First-principles data

F4O2Rb2W (#12) / r2SCAN+SOC / SOC-induced valence-band spin splitting: 0.00 meV / k-linear spin-splitting coefficient of the valence band: 0.00 eV Å / SOC-induced conduction-band spin splitting: 0.00 meV / conduction-band spin-splitting coefficient α: 0.00 eV Å
Cr6Ir5Ni (#71) / r²SCAN / net spin moment: 0.00 μB per atom
BiLaSe3 (#63) / r2SCAN+rVV10 / ΔE_hull: 28 meV per atom / cohesive energy Ec: 4.35 eV/atom / density ρ: 6.85 g/cm^3 / heat of formation with spin-orbit effects included: -1.310 eV/atom
KO8PrSe2 (#14) / r²SCAN / average Bader volume of K: 19.4 Å³ / average Bader volume of Pr: 16.7 Å³ / average Bader volume of Se: 8.3 Å³ / average Bader volume of O: 15.9 Å³
BiCa3Te (#64) / HSE / theoretical lowest direct bandgap: 0.75 eV / theoretical band gap with SOC: 0.56 eV / theoretical direct gap Eg,dir with spin-orbit coupling included: 0.75 eV
Cd2F8NaSr (#47) / r²SCAN / spontaneous magnetization: 0.071 T / spin polarization at EF: -100 %
alluaudite-type H2Mn3NaO12P3 / r2SCAN+U shifted to the HSE06 gap / long-wavelength refractive index: 1.66 / clamped-ion dielectric permittivity ε(∞): 2.74 / refractive index n (λ = 589 nm): 1.67 / long-wavelength refractive-index anisotropy: 0.038 / birefringence at 589 nm: 0.039 / Abbe no.: 67
Ag3Ba2Bi4Sn (#115) / r2SCAN+rVV10 / Fermi-level density of states: 0.22 per eV per atom
CrCsI8Zn2 (#148) / r2SCAN+U+rVV10 / average Bader volume of Cs: 41.5 Å³ / average Bader volume of Zn: 15.6 Å³ / average Bader volume of Cr: 11.9 Å³ / average Bader volume of I: 44.8 Å³
Sr2CuIrO6 (I4/m) / r2SCAN+U / size of the spin moment per copper atom with spin-orbit interaction included: 0.69 μB / size of the spin moment per iridium atom with spin-orbit interaction included: 1.05 μB
Au6CuPt (#123) / r²SCAN / shear elastic modulus: 24.9 GPa / Young's modulus of elasticity: 71.2 GPa / Poisson's ratio (μ): 0.43 / density ρ: 18.1 g/cm^3 / bulk modulus: 167 GPa / universal anisotropy index A^U: 0.96
FeGa2Ge4La2 (#139) / r²SCAN / single-crystal elastic constant C11: 131 GPa / single-crystal elastic constant C12: 48.5 GPa / single-crystal elastic constant C13: 50.0 GPa / single-crystal elastic constant C33: 130 GPa / single-crystal elastic constant C44: 36.6 GPa / single-crystal elastic constant C66: 37.8 GPa
NaO6Si2Tb (#14) / r²SCAN / electron m* (∥ c): 0.49 m₀ / electron effective mass along b: 0.50 m₀ / effective electron mass along a*: 0.51 m₀
Ga2AlAsSe3 (Cm) / r2SCAN+rVV10 / electron effective mass along b: 0.12 m₀ / electron m* (∥ c): 0.12 m₀ / effective electron mass along a*: 0.27 m₀
Cs2O6PtTl2 (#12) / r²SCAN / electron occupation of the 5d subshell per platinum atom: 7.6 / mean energy of the filled platinum 5d states measured from the valence band edge: -3.47 eV / electron occupation of the 2p subshell per oxygen atom: 4.9 / mean energy of the filled oxygen 2p states measured from the valence band edge: -2.66 eV
CeI4O12 (#86) / r2SCAN+SOC / SOC-induced valence-band spin splitting: 0.00 meV / k-linear spin-splitting coefficient of the valence band: 0.00 eV Å / SOC-induced conduction-band spin splitting: 0.00 meV / conduction-band spin-splitting coefficient α: 0.00 eV Å
C7H6N2O3 (#14) / r2SCAN+rVV10 / ΔHf: -0.08 eV/atom
hexagonal MnO3Y (#185) / r2SCAN+U / electron band mass: 1.00 m₀
Cl6Cs2TiTl (#2) / r2SCAN+U+rVV10 / titanium electric field gradient (Vzz): 8.74 ×10²¹ V/m² / EFG asymmetry parameter η at the Ti site: 0.11 / magnitude of the Ti quadrupole coupling constant: 52.2 MHz / Ti NQR frequency ν_NQR (highest line): 11.2 MHz
CsSrMnCl6 (C2) / r2SCAN+U+rVV10 / spontaneous magnetization: 0.15 T
BaAgTe2S4 (I-42m) / r2SCAN+rVV10 / Fermi-level density of states: 0.27 per eV per atom
PdPt2Sc2Zn (#72) / r²SCAN / average Bader volume of Sc: 10.7 Å³ / average Bader volume of Pd: 18.0 Å³ / average Bader volume of Pt: 26.1 Å³ / average Bader volume of Zn: 12.7 Å³
Ni2TeY5 (#140) / r²SCAN / compression modulus: 64 GPa
Ag6Ba2GaMg (#166) / r²SCAN / minimum silver–gallium bond distance d_min: 2.56 Å / minimum magnesium–silver bond distance d_min: 2.74 Å / minimum barium–silver bond distance d_min: 3.49 Å
GeO4U (#88) / r2SCAN+U / ΔHf: -2.80 eV/atom
CaLa3Se6Y2 (#12) / r2SCAN+rVV10 / shear elastic modulus: 37.4 GPa / Young's modulus of elasticity: 96.3 GPa / Poisson's ratio (μ): 0.29 / density ρ: 5.88 g/cm^3 / bulk modulus: 75.2 GPa / universal anisotropy index A^U: 2.8
AuHfRh2 (#123) / r²SCAN / interband ε2 averaged over 800–2500 nm: 21
AlCa2Ga3Zn4 (#115) / r²SCAN / calcium electric field gradient (Vzz): 1.22 ×10²¹ V/m² / EFG asymmetry parameter η at the Ca site: 0.26 / magnitude of the Ca quadrupole coupling constant: 1.20 MHz / Ca NQR frequency ν_NQR (highest line): 0.256 MHz / aluminum electric field gradient (Vzz): -1.69 ×10²¹ V/m² / EFG asymmetry parameter η at the Al site: 0.00
GaLaMg2Si (#107) / r²SCAN / Fermi-level density of states: 0.40 per eV per atom
AgBiO3 (#148) / r²SCAN / interband ε2 at 3 eV: 3.2 / interband ε2 at 5 eV: 2.4
Fe6La12Sb (#204) / r²SCAN / average Bader volume of La: 29.3 Å³ / average Bader volume of Fe: 24.5 Å³ / average Bader volume of Sb: 47.8 Å³
GaI4K2Rb (#10) / r2SCAN+rVV10 / hole effective mass mh* at 4° from [100]: 2.6 m₀ / hole effective mass along [010]: 3.1 m₀ / effective mass of holes at 4° to the ab-plane normal: 6.1 m₀